First-principles data

formula  space group  system  method  result
TaWS2Se2  -  sheet  GGA-PBEsol  mean distance to the nearest neighbour 2.454 Å; height between the outermost atoms 3.437 Å; lattice constant a 3.296 Å; lattice constant b 5.704 Å; mean distance from the W site to its 6 nearest neighbours 2.476 Å
BiAlSr2O6  P4/mmm, No. 123  fixed Sr2AlTaO6 cell  r²SCAN  mean distance to the nearest neighbour 2.062 Å; mean distance from the Bi site to its 6 nearest neighbours 1.986 Å
SiSeH2  P4/mmm, No. 123  fixed SiTeH2 cell  GGA-PBE  mean distance to the nearest neighbour 1.966 Å; mean distance from the Se site to its 2 nearest neighbours 2.735 Å
Cu3Pt3Co  Imm2, No. 44  (001)-plane biaxial strain: +2.25%, cell clamped out of plane  GGA-PBEsol  mean distance to the nearest neighbour 2.531 Å; shortest distance from Co to its first shell of neighbours 2.502 Å; longest distance from Co to its first shell of neighbours 2.724 Å
Zr2S3Se  P3m1, No. 156  fixed Sn2S3Se cell  PBE+D3(BJ)  mean distance to the nearest neighbour 2.587 Å; mean distance from the Zr site to its 6 nearest neighbours 2.599 Å
YSe (yttrium monoselenide)  Fm-3m, No. 225  fixed YS cell  GGA-PBEsol  mean distance to the nearest neighbour 2.729 Å; mean distance from the Se site to its 6 nearest neighbours 2.729 Å
In2SbP  P-4m2  on the lattice of In2AsP  GGA-PBE  mean distance to the nearest neighbour 2.587 Å; mean distance from the Sb site to its 4 nearest neighbours 2.727 Å
ZnCdS2  P-4m2, No. 115  fixed CdZnSe2 cell  GGA-PBEsol  mean distance to the nearest neighbour 2.500 Å; mean distance from the S site to its 4 nearest neighbours 2.541 Å